Calculated properties

* clean Ru(0001), O atom (bonded to C and Si, and to Ru of the surface; one of 3 alike) of intact adsorbed Si(OEt)4, coverage 0.99 per nm²: r2SCAN on r2SCAN+rVV10 geometries ground-state partial charge on O from Bader analysis -1.38 e, range of initial-state O 1s core-level shifts among like atoms (max − min) 0.08 eV
* H3PO4-facilitated splitting of the Si–N linkage of Si(NH2)3-N(SiH3)2 (a molecular model of silicon nitride) by water in aqueous media, 3 further explicit waters, etchant at 1 mol/L, associative path: PBE0-D3(BJ)/SMD//B3LYP-D4 (remark: this method missed its lab check) Gibbs free energy of association of the separated reactants into the reactant complex at 25 °C -13.2 kJ mol⁻¹, G(TS1) − G(separated reactants) for Si–O formation at 25 °C 7.9 kJ mol⁻¹, relative free energy ΔG of the adduct IM1 at 25 °C (separated reactants taken as zero) -14.2 kJ mol⁻¹, G_rel of the 2nd TS (2 H transfers, T = 25 °C, zero at isolated reactants) -13.5 kJ mol⁻¹, ΔG of the second intermediate vs. separated reactants (adduct, 25 °C) -67.2 kJ mol⁻¹, Gibbs energy ΔG at 25 °C of the third intermediate (an adduct) referenced to infinitely separated reactants -49.2 kJ mol⁻¹
* InGaZnO4 in a low-density amorphous state at 5.24 g/cm³, Zn atom (bonded to 4 O at 1.95 to 2.08 Å), defect-free, quenched sample 7: r²SCAN (remark: such values missed their lab check; a learned potential made the glass) electric quadrupole interaction constant C_Q(⁶⁷Zn) 14.8 MHz, electric-field-gradient (EFG) asymmetry η 0.72
* one Cr atom on substrate-free monolayer 1H-MoSe2 with a Mo-centred vacancy including three of its first-shell Se atoms (cut from the top face): r2SCAN+rVV10 (remark: this method missed its lab check) E_ads at the most favorable site, referenced to the isolated atom, positive for binding 4.25 eV, transition-state energy for penetration relative to the free atom -3.32 eV, E_f at the lowest-energy site (μ_Cr = bulk Cr) -0.50 eV, transition-state energy for passing through the sheet, relative to bulk Cr 0.43 eV, ΔE at the most stable site, relative to an adatom on the defect-free sheet -3.09 eV, relative energy of the pass-through transition state (zero: adatom on pristine sheet) -2.17 eV
* RuTi in Pm-3m, copper diffusing by the vacancy mechanism, on Ti's site, paired with a vacancy of Ti: r²SCAN (remark: not checked against measurements; may not be converged with the cell's size) solute–vacancy binding enthalpy at 0 K (positive when the pair is bound) -0.32 eV
* calcium difluoride in Fm-3m, tungsten interstitial (W_i): r2SCAN with HSE06 band edges (remark: a lower state may be missing; an unsure finite-size correction; such peaks were too low in GaN) PL band maximum ħω_max for radiative capture of a CBM electron in charge state +3 3.65 eV
* amorphous Si2N2O (1.7 NH2/nm², 3.4 OH/nm², 3.4 NH/nm²), reaction aniline → NHPh* + H* (by N-H scission, opening one of the surface's Si-N bonds), 1.18 nm² cell: r2SCAN+rVV10 (remark: its edge-sharing tetrahedra may be unusually reactive; one patch of a glass that a learned potential made; the slab has a lower form) product-state length of the newly formed H–N bond 1.02 Å, product-state length of the newly formed N–Si bond 1.72 Å
* SiO2 on Si(111), Si atom (bonded to 4 O at 1.58 to 1.65 Å; 3.1 Å from the defect's centre; 4.7 Å into the amorphous SiO2 from the interface) at interstitial H (charge +1; 5.1 Å into the amorphous SiO2 from the interface) in a stack: HSE06 ΔSCF (remark: atoms' shifts narrowly missed their lab check; one small model of the interface; the frozen core made Si's shifts 12% too large in test molecules) Si 2p core-level shift relative to the same atom in the defect-free structure 0.77 eV
* Al(C2H5)2Cp adsorbed on Al/Ir-terminated IrAl(110): r2SCAN+rVV10//rev-vdW-DF2 (remark: the same calculation in rev-vdW-DF2 missed its lab check on binding energies) ΔG of adsorption at 200 °C and a pressure of 10 Pa, harmonic adsorbate model -2.19 eV, ΔG of adsorption at 300 °C and a pressure of 10 Pa, harmonic adsorbate model -1.84 eV, ΔG of adsorption at 400 °C and a pressure of 10 Pa, harmonic adsorbate model -1.49 eV
* Ti(cyclo[CCHCHCHCH]) adsorbed on Al-terminated Al3Ti(110): RPBE//rev-vdW-DF2 (remark: the same calculation in rev-vdW-DF2 missed its lab check) reaction energy of formation from solid titanium, gaseous CH4 and gaseous H2 5.90 eV
* clean Ir(111), C atom (in C9H17N2Zr; bonded to 3 H and N; one of 4 alike) of reacted ZrCp(NMe2)3 (split into C9H17N2Zr (on Ir) and C2H6N (on Ir)), coverage 0.98 per nm²: r2SCAN on r2SCAN+rVV10 geometries (remark: other products may be lower) ground-state partial charge on C from Bader analysis 0.30 e, QTAIM charge of C in the presence of the core hole, including the hole's charge -0.81 e, core-hole-induced increase in the adsorbate's Bader electron count (overestimates CT) 0.62, range of initial-state C 1s core-level shifts among like atoms (max − min) 0.06 eV
* bare Pt(111), one impact of a neutral 14.3 eV Xe atom, incident at 45° from the normal, on a line that passes 1.53 Å from Pt at the top and 1.54 Å from Pt at the top, slab at 0 K: r2SCAN molecular dynamics (remark: one trajectory, not a mean) peak depth of the impinging Xe relative to the slab's highest atom (negative on the vacuum side) -1.66 Å, closest-approach distance r_min of the projectile to any platinum atom 2.07 Å, max. recoil KE of any Pt slab atom 2.77 eV